DFT results

Task: estimate the r2SCAN+rVV10 result for a single Ir adatom on bare tetragonal W2N(001), of the β-Mo2N type (remark: this method missed its lab check on barriers; the adatom is metastable, as it's lower once it enters or rearranges the surface; the slab's magnetism may be an artefact; the surface is metastable, as it has a lower form).
Answer: surface migration energy by the hopping mechanism, easiest direction 1.462 eV and activation energy for surface diffusion by hopping, second-lowest-barrier direction 1.462 eV

Q: What does B2GP-PLYP-D3(BJ)//ωB97X-D3(BJ) give for gas-phase CO⁺ formation via e⁻ + RhI(CO)₃ → RhI(CO)₂ + CO⁺ + 2e⁻ (remark: not checked against measurements)?
A: The thermochemical threshold at 0 K is 15.55 eV.

Task: estimate the transition-state theory on ωB97M-V//r2SCAN+rVV10 result for the reaction O-H* + HfI4 → O-HfI3* + HI at a full inhibitor layer of butanethiol (bound by BuSH + OH* → C4H9S* + H2O; 3.3 per nm²) on amorphous HfO₂ surface bearing 6.7 OH groups per nm² (1.19 nm² cell, gas at 10 Pa) (remark: not checked against measurements; one patch of a glass that a learned potential made; with estimated vibrations).
Answer: log10[k(250 °C)/s⁻¹] for the adsorbed precursor state reacting -1.6

Task: estimate the HSE06 hybrid DFT result for the (N_{O} + F_{O}) complex in IGZO [P2/m, No. 10] (with its cations ordered, in its lowest form at each charge) (remark: the pair may not be bound; the supercell may bias an open shell's anisotropy; not checked against measurements).
Answer: change in charged-state formation energy at E_F = VBM, q = +3, hydrostatic ΔV/V = -1.5% 306 meV, change in charged-state formation energy at E_F = VBM, q = +3, hydrostatic ΔV/V = +1.5% -309 meV, formation energy at -2% (001) biaxial strain relative to the unstrained crystal, charge state +3, Fermi level at the valence band maximum -228 meV, formation energy at +2% (001) biaxial strain relative to the unstrained crystal, charge state +3, Fermi level at the valence band maximum 143 meV, formation energy change ΔE_form at the VBM for defect charge +3 (uniaxial stress ∥ [100], -1% strain) -5 meV and formation energy change ΔE_form at the VBM for defect charge +3 (uniaxial stress ∥ [100], +1% strain) -2 meV

Q: What does rev-vdW-DF2 give for adsorbed MoOI₃ on Mo(110) (remark: this method missed its lab check; some starts fell apart, so it may be short-lived)?
A: The surface binding energy of the adsorbate, E_b (negative if bound) is -6.97 eV and the formation energy taking Mo(s), HI(g), H₂O(g) and H₂(g) as the reference states is -7.71 eV.

Q: What does rev-vdW-DF2 give for the surface step CH₂CHC(O)CHC* + O* → CHCHC(O)CHC* + OH* on the (0001) face of ruthenium (remark: this method missed its lab check)?
A: The E_TS − E_IS, with the reactants adsorbed separately as the initial state is 1.67 eV.

Q: What does harmonic transition-state theory on rev-vdW-DF2 give for the reaction Ti(CH3CH(CH2)CH3)I3* → TiI3* + CH3CH(CH2)CH3* on Al-terminated γ-TiAl(110) (remark: this method missed its lab check on barriers)?
A: The log10 of the rate constant of the forward reaction in s⁻¹ at 200 °C is 8.9, the log10 of the rate constant of the forward reaction in s⁻¹ at 300 °C is 9.6, the log10 of the rate constant of the forward reaction in s⁻¹ at 400 °C is 10.1 and the log10 of the reverse reaction rate per site in s⁻¹ at unit coverages and 300 °C is 8.5.

Task: estimate the ωB97M-V//r2SCAN+rVV10 result for the reaction O-H* + Hf(MeCp)2Me(OMe) → O-Hf(MeCp)2(OMe)* + CH4 (Hf(MeCp)2Me(OMe) = methoxo(methyl)bis(methylcyclopentadienyl)hafnium) at a full inhibitor layer of trimethoxy(propyl)silane (bound by Si(nPr)(OMe)3 + H* → SiC5H13O2* + CH4O; 2.8 per nm²), less one molecule per cell, on amorphous SiO₂ surface bearing 4.1 OH groups per nm² (1.45 nm² cell) (remark: not checked against measurements; one patch of a glass that a learned potential made; the separated products may be too high; the slab has a lower form).
Answer: reaction energy from the separated reactants to the separated products -1.98 eV

Task: estimate the r2SCAN+rVV10 result for tricarbonyl(trimethylenemethane)ruthenium adsorbed on a full inhibitor layer of (dimethylamino)trimethylsilane (bound by SiMe3(NMe2) → SiC3H9* + C2H6N*; 1.3 per nm²) on bare C54-TiSi2(001) (1.57 nm² cell) (remark: the slab has a lower form).
Answer: minimum interatomic distance between O of the adsorbed molecule and Ti of the substrate surface 2.24 Å, precursor Ru height above the top non-hydrogen atom of the undisturbed layer 1.7 Å and net Bader charge of the adsorbed molecule -0.13 e

Q: What does transition-state theory on ωB97M-V//r2SCAN+rVV10 give for the reaction O-H* + MoO2Cl2 → O-MoO2Cl* + HCl at a full inhibitor layer of pivalic acid (bound by tBuCOOH + OH* → C5H9O2* + H2O; 3.6 per nm²), less one molecule per cell, on amorphous Al2O3 with 7.2 OH per nm² (1.11 nm² cell, gas at 10 Pa) (remark: not checked against measurements; from a constrained structure, not a true saddle; one patch of a glass that a learned potential made; the slab has a lower form; the true top may be higher; with estimated vibrations)?
A: The E_a(from adsorbed state, 400 °C) in the Arrhenius rate law is 1.16 eV, the log10[k(400 °C)/s⁻¹] for the adsorbed precursor state reacting is 4.5 and the log10 of the fraction of impinging molecules that react at 400 °C is -5.5.

Task: estimate the detailed balance with unit sticking on r2SCAN+rVV10//rev-vdW-DF2 result for adsorbed SiO on Rh(111) (remark: the same calculation in rev-vdW-DF2 missed its lab check on binding energies; the slab's lower magnetic state isn't used).
Answer: log10 of the rate constant for desorption in s⁻¹ at 200 °C -19.5, log10 of the rate constant for desorption in s⁻¹ at 300 °C -13.4 and log10 of the rate constant for desorption in s⁻¹ at 400 °C -9.1

Task: estimate the transition-state theory on RPBE//r2SCAN+rVV10 result for the reaction HfCl4 → HfCl3* + Cl* (dissociative adsorption) on TiO₂ (anatase, clean (101) surface) (1.16 nm² cell) (remark: r2SCAN+rVV10 missed its lab check on barriers; a higher saddle may lie on the way).
Answer: log10 k_ads→TS (k in s⁻¹) at 100 °C 8.7, log10 k_ads→TS (k in s⁻¹) at 200 °C 9.7 and log10 k_ads→TS (k in s⁻¹) at 300 °C 10.4